{"compound": "uncoated rutile-phase GeO2(110)", "system": "ordered monolayer of the phosphonic acid C6H7O3P (R-PO(OH)2 → RPO3H* + H*, R = phenyl, H* on a surface anion), surface density 2.8 molecules per nm², 1 in each cell", "method": "optB88-vdW on rev-vdW-DF2 geometries", "remark": "not checked against measurements; sensitive to the slab's thickness", "per-molecule reaction energy ΔEr (from the uncoated surface and gaseous reactant, ΔEr < 0 favorable) [eV]": -3.48}
{"compound": "bare WC(0001), ending in W", "system": "ordered monolayer of the carboxylic acid C5H10O2 (R-COOH → RCOO* + ½ H2, R = butyl), surface density 5.47 molecules per nm², 2 in each cell", "method": "r2SCAN+rVV10 on rev-vdW-DF2 geometries", "remark": "not checked against measurements; a carboxylate has bent over, and binds through its carbon too", "per-molecule reaction energy ΔEr (from the uncoated surface and gaseous reactant, ΔEr < 0 favorable) [eV]": -2.42}
{"compound": "clean Al(111)", "system": "ordered monolayer of the thiol C11H25NS (R-SH → RS* + ½ H2, R = 11-aminoundecyl), surface density 4.84 molecules per nm², 1 in each cell", "method": "rev-vdW-DF2", "remark": "not checked against measurements; a thicker slab binds a little more weakly", "per-molecule reaction energy ΔEr (from the uncoated surface and gaseous reactant, ΔEr < 0 favorable) [eV]": -2.11, "grafting energy per unit area from the vapour onto the ungrafted surface (negative = favourable) [eV/nm²]": -10.2}
{"compound": "clean Ti(0001)", "system": "ordered monolayer of the carboxylic acid C7H6O2 (R-COOH → RCOO* + ½ H2, R = phenyl), surface density 3.37 molecules per nm², 1 in each cell", "method": "optB88-vdW on rev-vdW-DF2 geometries", "remark": "not checked against measurements; r2SCAN+rVV10's magnetism here may be an artefact; a carboxylate has bent over, and binds through its carbon too; without spin, though the layer may be magnetic", "per-molecule reaction energy ΔEr (from the uncoated surface and gaseous reactant, ΔEr < 0 favorable) [eV]": -5.41}
{"compound": "bare tetragonal SrTiO3(001), SrO-ended", "system": "ordered monolayer of the alcohol C12H26O (R-OH → RO* + H*, R = dodecyl, H* on a surface anion), surface density 3.3 molecules per nm², 1 in each cell", "method": "BEEF-vdW on rev-vdW-DF2 geometries", "remark": "not checked against measurements", "per-molecule reaction energy ΔEr (from the uncoated surface and gaseous reactant, ΔEr < 0 favorable) [eV]": -1.87}
{"compound": "bare GaN(10-10)", "system": "ordered monolayer of the amine C6H7N (R-NH2 → RNH2*, R = phenyl), 4.06 molecules per nm², 2 per cell", "method": "optB88-vdW on rev-vdW-DF2 geometries", "remark": "not checked against measurements; protons moved, so the layer isn't quite the equation's product", "per-molecule reaction energy ΔEr (from the uncoated surface and gaseous reactant, ΔEr < 0 favorable) [eV]": -2.61}
{"compound": "uncoated rutile-phase TiO2(110)", "system": "ordered monolayer of the thiol C11H22S (R-SH → RS* + H*, R = undec-10-enyl, H* on a surface anion), surface density 2.61 molecules per nm², 1 in each cell", "method": "rev-vdW-DF2", "remark": "not checked against measurements; sensitive to the slab's thickness; protons moved, so the layer isn't quite the equation's product", "per-molecule reaction energy ΔEr (from the uncoated surface and gaseous reactant, ΔEr < 0 favorable) [eV]": -1.75, "grafting energy per unit area from the vapour onto the ungrafted surface (negative = favourable) [eV/nm²]": -4.6}
{"compound": "clean TiN(100) surface", "system": "ordered monolayer of the carboxylic acid C19H38O2 (R-COOH → RCOO* + ½ H2, R = octadecyl), surface density 3.2 molecules per nm², 2 in each cell", "method": "optB88-vdW on rev-vdW-DF2 geometries", "remark": "not checked against measurements", "per-molecule reaction energy ΔEr (from the uncoated surface and gaseous reactant, ΔEr < 0 favorable) [eV]": -4.39}
{"compound": "bare Ru(0001)", "system": "ordered monolayer of the thiol C18H38S (R-SH → RS* + ½ H2, R = octadecyl), 4.54 molecules per nm², 2 per cell", "method": "BEEF-vdW on rev-vdW-DF2 geometries", "remark": "not checked against measurements", "per-molecule reaction energy ΔEr (from the uncoated surface and gaseous reactant, ΔEr < 0 favorable) [eV]": -2.96, "work function of the surface without the monolayer [eV]": 5.23}
{"compound": "clean Rh(111)", "system": "ordered monolayer of the amine C18H39N (R-NH2 → RNH2*, R = octadecyl), surface density 4.02 molecules per nm², 1 in each cell", "method": "BEEF-vdW on rev-vdW-DF2 geometries", "remark": "not checked against measurements", "per-molecule reaction energy ΔEr (from the uncoated surface and gaseous reactant, ΔEr < 0 favorable) [eV]": -1.78, "work function of the surface without the monolayer [eV]": 5.35}
{"compound": "bare hexagonal La2O3(0001)", "system": "ordered monolayer of the alcohol C10H5F17O (R-OH → RO* + H*, R = 1H,1H,2H,2H-perfluorodecyl, H* on a surface anion), 3.74 molecules per nm², 2 per cell", "method": "r2SCAN+rVV10 on rev-vdW-DF2 geometries", "remark": "not checked against measurements; includes a rearrangement of the surface", "per-molecule reaction energy ΔEr (from the uncoated surface and gaseous reactant, ΔEr < 0 favorable) [eV]": -2.21}
{"compound": "clean Cu(100)", "system": "ordered monolayer of C6H6O (R-OH → RO* + ½ H2, R = phenyl), surface density 5.26 molecules per nm², 2 in each cell", "method": "optB88-vdW on rev-vdW-DF2 geometries", "remark": "not checked against measurements", "per-molecule reaction energy ΔEr (from the uncoated surface and gaseous reactant, ΔEr < 0 favorable) [eV]": -0.90}